{"formula": "silicon carbide", "sg": "#216", "case": "interstitial N at the C core of the Lomer edge dislocation, Burgers vector 1/2⟨110⟩, line along ⟨110⟩, glide plane (001), core structure: 5/7 ring, one defect per 12.3 Å of line", "xc": "DFT-r2SCAN", "remark": "the crystal between the cell's cores is strongly sheared", "shortest interatomic distance to N at the core in charge state +1 [Å]": 1.73, "Loewdin partial charge of the nitrogen atom at the dislocation core, for overall defect charge +1 [e]": -0.97, "distance from the dislocation core center to the most stable site, q = +1 [Å]": 4.2, "percentage excess in Voronoi volume, in the pristine core, at its preferred site in charge state +1 [%]": 3.3}